According to DFT (PBEsol), TaMn2B4 (space group Immm) has a formation energy of -0.64 eV per atom. At the DFT (PBEsol) level, FeCu2Al4 (space group R3m) shows a density of states within about 0.4 eV of the Fermi energy of 0.426 states/eV per atom. According to BEEF-vdW, Sr3Ga2Cu2O5Se2 (space group I4/mmm) (-0.5% uniaxial strain along [100]) has a calculated band gap of 0.00 eV. According to PET-OMat-S (machine-learned potential), Ti3MoB4 (space group R-3m) has a formation energy of -0.41 eV per atom. At the MACE-MPA-0 (machine-learned potential) level, Li2CaZrAs4 (space group #99) (+1.5% biaxial strain in the (110) plane) shows a V/N of 19.7 Å³ per atom. According to hybrid DFT (HSE06), hexagonal GeSb4Te7 (space group P-3m1) (+3% shear strain between [0001] and [1-100]) has a calculated minimum vertical band gap of 0.544 eV. At the hybrid DFT (HSE06) level, Sr2C3 (space group #58) shows a calculated minimum vertical band gap of 2.358 eV and a hole effective mass (harmonic mean over directions) of 1.388 m_0. At the hybrid DFT (HSE06) level, Ti3MoC3N (space group #160) (-0.75% biaxial strain in the (10-10) plane) shows a calculated band gap of 0.00 eV. At the hybrid DFT (HSE06) level, WFe2Ni (space group P4/mmm) (remark: doubtful) shows a magnetic moment per atom of 0.52 Bohr magnetons per atom. At the PBEsol+D3 level, PF3 (phosphorus trifluoride) (space group #40) (+1.5% biaxial strain in the (100) plane, other dimensions held) (remark: doubtful) shows a hole effective mass (harmonic mean over directions) of 6.323 m_0. According to DFT (r2SCAN), AlBiTe (space group #36) (on the lattice of AlBiSe) has a mean NN distance of 2.623 angstrom and a mean distance between the tellurium site and the 3 closest atoms of 2.609 angstrom. At the LAK level, BaOsN3 (space group #26) (remark: doubtful: it includes the strain energy of another functional's geometry) shows a formation energy of -0.33 eV per atom. According to hybrid DFT (HSE06), SrLa2SnO6 (space group #146) (+1% biaxial strain in the (0001) plane) has an a of 6.047 angstrom, a unit-cell parameter c of 15.07 angstrom, a ρ of 6.058 g/cc, a mean NN distance of 2.188 angstrom, a shortest bond length from La to its first coordination sphere of 2.342 angstrom and a maximum distance from La to its first-shell neighbors of 2.626 angstrom. According to vdW-DF-cx, Ag3SCl2 (space group #71) has a V/N of 19.7 Å³ per atom. At the DFT (r2SCAN) level, TiRh2Al5 (space group Cm) (+1.6% uniaxial strain along [001]) shows an a of 18.24 angstrom, a b of 2.933 angstrom, a unit-cell parameter c of 4.456 angstrom, a ρ of 5.417 g/cc, a mean NN distance of 2.554 angstrom and a shortest bond length from Ti to its first coordination sphere of 2.698 angstrom. At the PET-OMat-S (machine-learned potential) level, PrAgAl3 (space group #107) (-0.75% biaxial strain in the (100) plane) shows a V/N of 20.7 Å³ per atom. According to DFT (PBEsol), La3Zr3Pd8 (space group #146) (on the lattice of La3Y3Pd8) has a density of states within about 0.4 eV of the Fermi energy of 0.713 states/eV per atom. At the DFT (r2SCAN) level, ScWF6 (space group #225) shows a V/N of 16.7 Å³ per atom. According to rev-vdW-DF2, MoW2Se3Te3 (space group P3m1) (at 2 GPa) has a density of states within about 0.2 eV of the Fermi energy of 0.364 states/eV per atom. At the r2SCAN+D3(BJ) level, C10H6B2F4N4 (space group C2/m) shows a formation energy of -0.53 eV per atom. At the optB86b-vdW level, ordered Hf0.25Zr0.75Sb0.5As0.5 (space group #156) shows a formation energy of -0.96 eV per atom. At the optB86b-vdW level, NiSe2 (nickel diselenide) (space group #164) (remark: doubtful: it includes the strain energy of another functional's geometry) shows a total energy with respect to the pyrite-type structure of -26.54 meV/atom. At the DFT (r2SCAN) level, MnPt2Al (space group Cmmm) (remark: not the ground state) shows a lowest q = 0 optical phonon frequency ν_opt (minus sign if imaginary) of 28.30 cm-1. According to spline MEAM (force field), alpha-titanium (-0.5% biaxial strain in the (11-20) plane) has an elastic strain energy of 0.466 meV/atom and a ⟨σ_∥⟩ (tension positive) of -0.844 GPa.